| formula | case | functional | remark | nuclear quadrupole coupling constant C_Q of ¹⁷O [MHz] |
|---|---|---|---|---|
| a-InGaZnO4 | O atom (bonded to 2 In, 1 Ga and 1 Zn; 3.34 Å from the defect) at an O vacancy (charge 0; the missing O was bonded to 1 In, 1 Ga and 1 Zn; nearest metals Ga at 1.8 Å, In at 2.1 Å, Zn at 2.4 Å, Ga at 2.8 Å and Ga at 3.2 Å) | LAK on r2SCAN geometries | such values missed their lab check; a learned potential made the glass; it may ionize in a larger cell | -2.00 |